First-principles data

DFT-r2SCAN gives the Y-Au-Zn-Al compound Y2AuZn3Al4 (P-4m2) an Y 4d orbital occupancy per atom of 2.3, an occupied Y 4d band centre relative to E_F of -2.11 eV, an Au 5d orbital occupancy per atom of 9.6, an occupied Au 5d band centre relative to E_F of -5.57 eV, a Zn 3d orbital occupancy per atom of 9.9 and an occupied Zn 3d band centre relative to E_F of -7.80 eV. DFT-r2SCAN gives Hf6MnRu5 (Immm) a Hf 5d orbital occupancy per atom of 2.9, an occupied Hf 5d band centre relative to E_F of -2.62 eV, a Mn 3d orbital occupancy per atom of 6.0, an occupied Mn 3d band centre relative to E_F of -1.01 eV, a Ru 4d orbital occupancy per atom of 7.4 and an occupied Ru 4d band centre relative to E_F of -2.61 eV. r2SCAN+U predicts that the manganese indium fluoride MnInF5 (C2/c) has a F 2p orbital occupancy per atom of 5.6 and a band center ε_2p − E_VBM of occupied F states of -4.11 eV. DFT-r2SCAN gives the Nd-Pd-Tl compound NdPdTl (P-62m) a Tl 6p orbital occupancy per atom of 2.1 and an occupied Tl 6p band centre relative to E_F of -2.07 eV. DFT-r2SCAN gives Ca10AlTi8TaSi10O50 (P-1) an Al 3p orbital occupancy per atom of 0.7, a band center ε_3p − E_VBM of occupied Al states of -3.96 eV, a Ti 3d orbital occupancy per atom of 1.9, a band center ε_3d − E_VBM of occupied Ti states of -3.20 eV, a Ta 5d orbital occupancy per atom of 2.3 and a band center ε_5d − E_VBM of occupied Ta states of -3.87 eV. DFT-r2SCAN predicts that RhSbO4 (Pnc2) has an O 2p orbital occupancy per atom of 5.0 and a band center ε_2p − E_VBM of occupied O states of -4.81 eV. r2SCAN+U predicts that phosphosiderite (FePO4·2H2O) has a Fe 3d orbital occupancy per atom of 5.6, a band center ε_3d − E_VBM of occupied Fe states of -5.56 eV, a H 1s orbital occupancy per atom of 0.3, a band center ε_1s − E_VBM of occupied H states of -6.80 eV, a P 3p orbital occupancy per atom of 1.0 and a band center ε_3p − E_VBM of occupied P states of -4.79 eV. r2SCAN+rVV10 predicts that Hf3SbS8 (R-3m) has a Hf 5d orbital occupancy per atom of 2.6, a Sb 5s orbital occupancy per atom of 1.7, an occupied Sb 5s band centre relative to E_F of -9.34 eV, a Sb 5p orbital occupancy per atom of 2.3, a S 3p orbital occupancy per atom of 4.6 and an occupied S 3p band centre relative to E_F of -2.96 eV. DFT-r2SCAN predicts that SrCrO4 (P21/c) has a Cr 3d orbital occupancy per atom of 3.9, a band center ε_3d − E_VBM of occupied Cr states of -3.56 eV, an O 2p orbital occupancy per atom of 4.8 and a band center ε_2p − E_VBM of occupied O states of -1.94 eV. DFT-r2SCAN gives the magnesium palladium arsenide MgPd14As (Amm2) a Pd 4d orbital occupancy per atom of 9.3, an occupied Pd 4d band centre relative to E_F of -2.53 eV, an As 4s orbital occupancy per atom of 1.7, an occupied As 4s band centre relative to E_F of -11.80 eV, an As 4p orbital occupancy per atom of 3.4 and an occupied As 4p band centre relative to E_F of -4.96 eV. DFT-r2SCAN predicts that NaCl-type PrN has a Pr 5d orbital occupancy per atom of 1.6, a band center ε_5d − E_VBM of occupied Pr states of -1.67 eV, a N 2p orbital occupancy per atom of 4.1 and a band center ε_2p − E_VBM of occupied N states of -1.44 eV. DFT-r2SCAN gives Co2ZnGa2 (P4/mbm) a Ga 4p orbital occupancy per atom of 2.6 and an occupied Ga 4p band centre relative to E_F of -4.12 eV. DFT-r2SCAN gives the Ti-Ag-In compound TiAgIn (Cmcm) an In 5p orbital occupancy per atom of 2.6 and an occupied In 5p band centre relative to E_F of -3.10 eV. DFT-r2SCAN predicts that Y3Pt2Ga4 (C2/m) has an Y 4d orbital occupancy per atom of 2.0, an occupied Y 4d band centre relative to E_F of -2.71 eV, a Pt 5d orbital occupancy per atom of 9.0, an occupied Pt 5d band centre relative to E_F of -3.48 eV, a Ga 4s orbital occupancy per atom of 1.1 and an occupied Ga 4s band centre relative to E_F of -6.72 eV. DFT-r2SCAN gives the Ba-Pd-Zn-Ga compound Ba2Pd6ZnGa (C2/m) a Ga 4s orbital occupancy per atom of 1.3, an occupied Ga 4s band centre relative to E_F of -6.59 eV, a Ga 4p orbital occupancy per atom of 2.2 and an occupied Ga 4p band centre relative to E_F of -2.78 eV. DFT-r2SCAN predicts that Fe3NiSb12 (R-3) has a Sb 5p orbital occupancy per atom of 3.3 and an occupied Sb 5p band centre relative to E_F of -2.93 eV.